Simulation summary

r2SCAN meta-GGA run on Ba3Y4O9 in R32, No. 155 finished: density = 5.55 g/cm³, energy above competing phases = 24 meV/atom, cohesive energy = 6.47 eV/atom
r²SCAN+rVV10 run on ZrSi2(001) (Cmcm)/InS(010) (Pnnm), coincidence cell 3 finished: shortest distance across = 2.19 Å, interface dipole = -1.65 eV
r²SCAN+rVV10 run on TiAl(101) (P4/mmm)/BaSe(100) (Fm-3m) (remark: this method failed a lab check: work of separation) finished: work of separation = 0.868 J/m²
r²SCAN+rVV10 with HSE06 band edges run on Ti(0001) (P6_3/mmc) contact to BeSiN2(010) (Pna2_1), coincidence cell 4 (remark: this method failed a lab check: a barrier's change between two metals on one substrate) finished: electron barrier = 2.83 eV, hole barrier = 3.67 eV
r²SCAN+rVV10 run on WC(10-11) (P-6m2)/Cu3Au(100) (Pm-3m) finished: work of separation = 3.64 J/m², shortest distance across = 2.08 Å, contact potential = -0.402 eV
r²SCAN+rVV10 run on RuP2(101) (Pnnm)/FeAs2(101) (Pnnm) finished: work of separation = 2.72 J/m², shortest distance across = 2.29 Å, interface dipole = 0.205 eV
r²SCAN+rVV10 run on Pt(001) on top of LaAlO3(11−20) finished: spacing = 1.90 Å
r²SCAN+rVV10 run on Pm-3m YZn(110) on Pm-3m TbZn(110) finished: work of separation = 2.56 J/m², shortest distance across = 3.09 Å, contact potential = 0.0597 eV